{"compound": "polar orthorhombic HfO2 (space group 29) with cation-site La at 6.25% and compensating O vacancies on 1.56% of the O sublattice", "system": "(111) film at -2% biaxial strain, one quasi-random Hf30La2O63 cell, uniform polarization reversal with the polar and spacer layers swapping roles", "method": "PBEsol", "remark": "not checked against measurements", "ΔE_sw (switching barrier) [meV per formula unit]": 60.5, "energy offset of the reversed-polarization state from the starting state, without dopant migration [meV per formula unit]": 31.0, "half the switched polarization along c [μC cm⁻²]": 52.3}
{"compound": "Si0.5Ge0.5(100) with Si–OH and Ge–H on every dimer, alternating sides along the dimer row", "system": "Al atom (in C2H6Al; bonded to 2 C, and to O of the surface) of reacted AlMe3 (split into C2H7AlO (with OH from the slab, with no bond to the surface) and CH3 (on Si)), coverage 0.82 per nm²", "method": "r2SCAN ΔSCF on r2SCAN+rVV10 geometries", "remark": "its lab check passed, but had no case like this; one random arrangement of the alloy; its calibration, in a metal, may not carry over; other products may be lower", "Al 2p3/2 BE (vs. E_vac of the adsorbate-free surface, one-point calibration to experiment) [eV]": 77.82}
{"compound": "SiGe (F-43m) with Zn replacing 3.12% of the Ge atoms (7.3×10²⁰ cm⁻³)", "system": "ordered alloy, periodic array of neutral dopants, at the undoped r2SCAN lattice, no spin-orbit coupling", "method": "HSE06 on r2SCAN geometries", "remark": "this method missed its lab check", "computed change in the gap between the host-like VBM and CBM on doping [eV]": -0.218}
{"compound": "pristine (110) facet of Cu", "system": "ordered monolayer of the phosphonic acid C6H7O3P (R-PO(OH)2 → RPO3H* + ½ H2, R = phenyl)", "method": "BEEF-vdW on rev-vdW-DF2 geometries", "remark": "not checked against measurements; a thicker slab binds a little more weakly; a small difference, which magnifies errors", "grafting energy per additional molecule between grafting densities of 3.19 and 3.72 nm⁻² (negative = favourable) [eV]": -2.2}
{"compound": "elementary step Al(CH3)3* → Al(CH3)2* + CH3* on RhAl(110) (Al/Rh termination) precovered with 7.9 CH3 per nm²", "system": "1.01 nm² cell", "method": "rev-vdW-DF2", "remark": "the barrier may be too high, as the path starts above the reactants' lowest state", "length of the breaking Al-C bond in the transition state [Å]": 2.15, "TS imaginary mode frequency with a frozen slab (absolute value) [1/cm]": 214, "q_Bader(ads) at the TS [e]": 0.15, "ZPE correction to the forward barrier [eV]": 0.05}
{"compound": "bare W(110)", "system": "band of the Mo-O stretch of O bonded to Mo and W (mixed with the W-O stretch of O bonded to Mo and W; one mode per cell) at the reacting site after the step MoO2Cl2 → MoO2Cl* + Cl*, 1.1 nm² cell", "method": "rev-vdW-DF2", "remark": "the product may have lower forms", "average length of the stretching bonds [Å]": 1.876}
{"compound": "amorphous In-Ga-Zn oxide (In:Ga:Zn = 1:1:2)", "system": "O atom (bonded to 2 Ga and 1 Zn; to 1 Ga and 2 Zn without the defect; 3.23 Å from the defect) at an O vacancy with one H 2.2 Å away (charge -1; as H on metal; the missing O was bonded to 2 Ga and 1 Zn; the metals nearest to the vacant site are Ga at 1.6 Å, Zn at 1.7 Å, Ga at 2.7 Å, Zn at 3.1 Å and Zn at 3.2 Å)", "method": "LAK on r2SCAN geometries", "remark": "such values missed their lab check; a learned potential made the glass; metals trap two of the electrons, and in HSE06 such forms are almost never as stable as charge +1; includes a lasting rearrangement of the glass", "nuclear quadrupole coupling constant C_Q of ¹⁷O [MHz]": 5.43}
{"compound": "(101) surface of α-cristobalite SiO2 with 4.9 Q³ silanols/nm²", "system": "band of the rock of CH2 bonded to C and Si (mixed with the antisymmetric Si-O stretch of O bonded to C and Si; one mode per cell) at the reacting site after the step O-H* + Si(nPr)(OMe)3 → O-Si(nPr)(OMe)2* + MeOH, 1.6 nm² cell", "method": "PBEsol", "remark": "such values missed their lab check in r2SCAN+rVV10; the product may have lower forms; less sure, as it couples to atoms that were held", "wave number (harmonic) [1/cm]": 685}
{"compound": "the gas-phase dissociative ionization e⁻ + Ge(Me-amd)2 → Ge(Me-amd)⁺ + Me-amd + 2 e⁻", "system": "Me-amd: N,N'-dimethylacetamidinato", "method": "PBE0-D3(BJ)//ωB97X-D3(BJ)", "remark": "not checked against measurements", "thermodynamic threshold energy at 0 K [eV]": 8.68}
{"compound": "GaN (gallium nitride)", "system": "oxygen-on-nitrogen substitution neighboring a hydrogen interstitial defect, net spin 1 μB at charge +1 and 0 μB at charge 0, in a metastable form at charge 0", "method": "DD-r2SCAN", "remark": "one charge is never the lowest (negative U); the pair isn't bound at some charges; such values missed their lab check", "vertical optical transition energy for electron ionization at q = 0 [eV]": 1.44, "classical (Franck-Condon) emission energy for radiative hole capture at charge 0 [eV]": 2.25}
{"compound": "polar orthorhombic hafnium oxide", "space_group": "No. 29", "system": "carbon-on-oxygen substitution neighboring a fluorine-on-oxygen substitution, charge 0, spin 1/2, on the O site with 3 Hf at a mean 2.10 Å and the O site with 4 Hf at a mean 2.18 Å, about C1 symmetry, nucleus: O with 3 Hf at 2.07 to 2.12 Å, 4.27 Å from the atom with the most spin", "method": "PBEsol on HSE06 geometries", "remark": "this charge is never the stable one; the electron may be partly the host's own", "a_iso(¹⁷O) [MHz]": -9.47, "¹⁷O dipolar hyperfine coupling T (A∥ = a_iso + 2T) [MHz]": -3.60, "¹⁷O NQCC [MHz]": 1.62, "net spin within the atom's Voronoi cell [electrons]": 0.022}
{"compound": "InGaZnO4 (IGZO)", "space_group": "No. 10", "system": "gallium antisite on the zinc site neighboring a lithium-on-zinc substitution, Ga and Zn ordered in rows, charge +1, spin 1/2, about C1 symmetry, nucleus: Ga with 5 O at 1.87 to 2.12 Å, 1.92 Å from the atom with the most spin", "method": "PBEsol on HSE06 geometries", "remark": "the sign means little, as η is near 1", "⁶⁹Ga quadrupolar coupling constant C_Q [MHz]": 6.64}
{"compound": "aqueous reaction of water with the SiO2 model cluster Si(OSiH3)F2-OSiH3 that breaks the Si–O bond", "system": "4 further explicit waters, in pure water, associative path", "method": "r2SCAN-D4/SMD//B3LYP-D4", "remark": "this method missed its lab check", "ΔG of the reactant complex vs. separated reactants (25 °C) [kJ mol⁻¹]": 24.9, "G(TS1) − G(separated reactants) for Si–O formation at 25 °C [kJ mol⁻¹]": 42.5, "Gibbs energy change from the separated reactants to the first intermediate (adduct) at 25 °C [kJ mol⁻¹]": 23.7, "TS2 free energy referenced to the free reactants (H-transfer step, T = 25 °C) [kJ mol⁻¹]": 21.1, "ΔG(separated reactants → adduct Int2) at 25 °C [kJ mol⁻¹]": 16.3, "Gibbs free energy of TS3 (2 H transfers) relative to the separated reactants at 25 °C [kJ mol⁻¹]": 33.7}
{"compound": "non-crystalline In–Ga–Zn oxide with [In]:[Ga]:[Zn] = 3:2:1", "system": "O atom (bonded to 3 In and 1 Ga; 3.45 Å from the defect) at interstitial H (charge +1; as a hydroxyl; nearest metals Ga at 2.4 Å, In at 2.6 Å, Ga at 2.7 Å, Ga at 2.7 Å and In at 3.2 Å)", "method": "HSE06 on r2SCAN geometries", "remark": "such values missed their lab check; a learned potential made the glass", "nuclear quadrupole coupling constant C_Q of ¹⁷O [MHz]": 3.02}
{"compound": "bixbyite indium oxide", "space_group": "No. 206", "system": "titanium-on-indium substitution neighboring the indium vacancy, on the In site with 6 O neighbours at a mean 2.18 Å and the In site with 6 O neighbours at a mean 2.19 Å, net spin 1 μB at charge +1 and 0 μB at charge 0", "method": "HSE06", "remark": "one charge is never the lowest (negative U); the host also self-traps holes; such energies were too low in their lab check", "classical (Franck-Condon) emission energy for radiative hole capture at charge 0 [eV]": 0.44}
{"compound": "surface reaction PFO_ads → PF_ads + O_ads on single-crystal Rh(100)", "method": "r2SCAN+rVV10//rev-vdW-DF2", "remark": "the same calculation in rev-vdW-DF2 missed its lab check", "intrinsic activation energy of the surface step, from the adsorbed reactant [eV]": 1.22}